clean m-ZrO$_{2}$($\bar{1}$11), surface Zr atom (bonded to 6 O, and to N of the adsorbate; 0.9 Å below the adsorbate-free surface's top heavy atom; one of 3 alike) beside reacted Zr(NMe2)4 (split into C6H18N3Zr (on O and Zr) and C2H6N (on Zr)), coverage 0.75 per nm²
functional: r²SCAN on r²SCAN+rVV10 geometries
remark: other products may be lower
Q$_{Bader}$ of Zr (ground state): 2.61 e
Bader charge on Zr in the core-hole state, including the charge of the hole: 2.63 e
max–min spread in initial-state Zr 3d5/2 chemical shifts among like atoms: 0.25 eV

HfO$_{4}$Zr (space group #7), complex of Hf-site Y and an O vacancy (YHf–VO), polar orthorhombic phase, Hf and Zr in alternate (001) planes, charge +1, on the O site with 2 Hf at 2.04 to 2.13 Å and 1 Zr at 2.17 Å, atom: Zr with 6 O at 2.01 to 2.18 Å, 2.4 Å from the defect
functional: r²SCAN
QTAIM atomic charge of Zr in the ground state: 2.62 e
change in Zr Bader charge relative to the perfect crystal: -0.05 e